Ca2Pd3Sb2 (C2/m), neutral V_Pd (6-fold site), 28-atom cell / DFT (PBEsol) / average DOS within approximately ±0.4 eV of the Fermi level 0.445 states/eV per atom
Ga4AsSb3 (Cm), neutral Sb interstitial, 32-atom cell, from the pure elements / PET-OMAD-S (machine-learned potential) / defect formation enthalpy ΔH_f 2.66 eV